PET-OMat-S (machine-learned potential) run on orthorhombic intermetallic MoSnPb (space group Ima2) finished: bulk modulus = 99 GPa
GGA-PBEsol run on CuSi2P3 (space group Imm2) finished: bulk modulus = 105 GPa
GGA-PBEsol run on orthorhombic MgPb2SSe2 (space group Imm2) finished: bulk modulus = 58 GPa
PET-OMat-S (machine-learned potential) run on ε-Fe2N-type vanadium hemicarbide finished: bulk modulus = 238 GPa
PET-OMat-S (machine-learned potential) run on rhombohedral Y2Co3Ge (yttrium cobalt germanide) (space group R-3m) finished: bulk modulus = 119 GPa
HISS run on cubic Co3PtSi8 (cobalt platinum silicide) (space group Pm-3m) finished: bulk modulus = 213 GPa
GGA-PBEsol run on hexagonal intermetallic TaRhPt (space group P63/mmc) finished: bulk modulus = 272 GPa
GGA-PBEsol run on orthorhombic intermetallic V3Cu (space group Cmmm) finished: bulk modulus = 188 GPa
HSE06 run on rhombohedral intermetallic BaPt2Cd (space group R-3m) finished: bulk modulus = 58 GPa
LDA run on orthorhombic YTeBr (space group Pmmn) finished: bulk modulus = 28 GPa
HISS run on trigonal YZr2N3 (yttrium zirconium nitride) (space group P-3m1) finished: bulk modulus = 248 GPa
rVV10 run on trigonal HfNb2Te6 (hafnium niobium telluride) (space group P-31m) finished: bulk modulus = 34 GPa